DFT results

| Crystal | Case | Theory | Remark | Result |
|---|---|---|---|---|
| slab model of the antipolar orthorhombic Pbca ZrO2 (100) surface (free-standing, 6 cation layers) | Miller indices referred to a 10.1 × 5.3 × 5.1 Å cell, NH substituted for O, 1 per 27 Å² surface cell on each side | r2SCAN+rVV10 | the same calculation in HSE06 missed its lab check; sensitive to the arrangement of H; the k-mesh can miss a band edge | IP (bulk VBM, average of both sides) 6.93 eV |
| unsupported (112) nanosheet comprising 8 cationic layers of t-Hf0.5Zr0.5O2 (P42/nmc) | hkl for a 3.6 × 3.6 × 5.2 Å cell, Hf/Zr planes alternating, 1 × (O → NH) per face per 37 Å² | HSE06 on r2SCAN+rVV10 geometries | this method missed its lab check; it may have no barrier to the lower form; sensitive to the arrangement of H; only metastable; the k-mesh can miss a band edge | ionization energy (IE) from the bulk VBM to the higher of the two faces' vacuum levels 7.90 eV; ionization energy from the bulk VBM at the surface with the lower vacuum level 7.16 eV |
| substrate-free HfO2 film with a thickness of 6 cation layers, cut parallel to the (001) plane of the polar Pca21 crystal | spontaneous polarization along c, positive termination gains 1 Cl⁻ and negative termination gains 1 H⁺, both per 26 Å² | HSE06 on r2SCAN+rVV10 geometries | this method missed its lab check; sensitive to the arrangement of H; the k-mesh can miss a band edge | ionisation energy I from bulk Ev at the surface with positive bound charge 8.02 eV; bulk-referenced IP on the negative side of the polarization 7.57 eV |